Computed values

We ran DFT (r2SCAN) on AgCuHgGeTe4 (No. 82) and found that its net magnetic moment is 0.0 μB per atom.